{"formula": "otherwise H-passivated Si(001)-(2×1) surface", "case": "gain peak (mostly the Si-H stretch of SiH bonded to Ge and two Si) in the infrared difference spectrum (after less before, reacting groups only, field normal to the surface, 20 cm-1 line width) of the step Cl* + H* → HCl(g) (with one atom from each of two neighbouring top atoms that aren't dimerised (SiH-Cl and GeH-H); each site atom also has an outer H), A_cell = 2.4 nm²", "xc": "r2SCAN+rVV10", "remark": "not checked against measurements; this method's intensities are noisy on Si and Ge, and weak ones by twofold or more; the product may have lower forms", "infrared intensity gained (per cell, as that of one line of the same height) [km/mol]": 14}
{"formula": "amorphous SiO2 with 4.1 OH per nm²", "case": "gain peak (mostly the symmetric C-H stretch of CH3 bonded to N) in the infrared difference spectrum (after less before, reacting groups only, field normal to the surface, 20 cm-1 line width) of the step O-H* + SiMe2(NMe2)2 → O-SiMe(NMe2)2* + CH4, 1.5 nm² cell", "xc": "r2SCAN+rVV10", "remark": "not checked against measurements; one small patch, and a learned potential made the glass; the product may have lower forms", "infrared intensity gained (per cell, as that of one line of the same height) [km/mol]": 19}
{"formula": "H-covered Ge(001)-2×1, with its top layer of Si", "case": "gain peak (mostly the Si-H stretch of SiH bonded to two Ge) in the infrared difference spectrum (after less before, reacting groups only, field normal to the surface, 20 cm-1 line width) of the step H* + H* → H2(g) (with both atoms from the first of two neighbouring top atoms that aren't dimerised (SiH-H and SiH-H); each site atom also has an outer H), A_cell = 2.6 nm²", "xc": "r2SCAN+rVV10", "remark": "not checked against measurements; this method's intensities are noisy on Si and Ge, and weak ones by twofold or more; the product may have lower forms", "infrared intensity gained (per cell, as that of one line of the same height) [km/mol]": 15}
{"formula": "β-Si3N4(0001) with 6.0 NH2 and 6.0 NH per nm²", "case": "gain peak (mostly the scissor of NH2 bonded to Si) in the infrared difference spectrum (after less before, reacting groups only, field normal to the surface, 20 cm-1 line width) of the step N-H* + HfCp(NMe2)3 → N-Hf(C5H5)(NMe2)2* + HNMe2, 1.5 nm² cell", "xc": "r2SCAN+rVV10", "remark": "not checked against measurements; the product may have lower forms", "infrared intensity gained (per cell, as that of one line of the same height) [km/mol]": 9.3}
{"formula": "OH-terminated α-Al2O3(0001) with 15.3 bridging OH nm⁻²", "case": "gain peak (mostly the O-H stretch of hydrogen-bonded OH bonded to two Al; the 2nd highest in wavenumber of 3 such) in the infrared difference spectrum (after less before, reacting groups only, field normal to the surface, 20 cm-1 line width) of the step O-H* + MoF6 → O-MoF5* + HF, A_cell = 1.4 nm²", "xc": "r2SCAN+rVV10", "remark": "not checked against measurements; the product may have lower forms", "infrared intensity gained (per cell, as that of one line of the same height) [km/mol]": 52}
{"formula": "hydroxylated (-111)-oriented monoclinic HfO2 surface with 2.3 × 10¹⁴ terminal and 2.3 × 10¹⁴ bridging OH per cm²", "case": "gain peak (mostly the umbrella of CH3 bonded to Si) in the infrared difference spectrum (after less before, reacting groups only, field normal to the surface, 20 cm-1 line width) of the step O-H* + SiMe3Cl → O-SiMe3* + HCl, A_cell = 1.3 nm²", "xc": "r2SCAN+rVV10", "remark": "not checked against measurements; the product may have lower forms", "infrared intensity gained (per cell, as that of one line of the same height) [km/mol]": 21}
{"formula": "hydroxylated bixbyite In2O3(111), with 3.4 bridging OH per nm²", "case": "gain peak (mostly the O-H stretch of weakly hydrogen-bonded OH bonded to three In; the lower in wavenumber of 2 such) in the infrared difference spectrum (after less before, reacting groups only, field normal to the surface, 20 cm-1 line width) of the step O-H* + HfCl4 → O-HfCl3* + HCl, 1.8 nm² cell", "xc": "r2SCAN+rVV10", "remark": "not checked against measurements; the product may have lower forms", "infrared intensity gained (per cell, as that of one line of the same height) [km/mol]": 140}